Computed values

crystal	case	method	remark	result
an extra Pd atom in amorphous TiSi	relaxed from the largest voids, mean over sites	r²SCAN	a learned potential made the glass	Bader charge of Pd at the transition state of the easiest hop -1.24 e; Pd Bader volume in the transition state for the lowest-barrier migration hop 19.5 Å^3; Pd magmom at the transition state of the easiest hop 0 Bohr magnetons; d_min(Pd–X), X = any atom, at the lowest-energy-barrier saddle point 2.32 Å
clean Pd(111)	surface Pd atom (bonded to 9 Pd, and to C of the adsorbate; 0.1 Å above the adsorbate-free surface's top heavy atom) beside the adsorbed product of the step ZnEt2 → ZnEt* + Et*, surface coverage 0.95 nm⁻²	r2SCAN on r2SCAN+rVV10 geometries	the product may have lower forms	Pd Bader charge (ground state) 0.07 e; Bader charge on core-ionised Pd, counting the hole's positive charge 0.20 e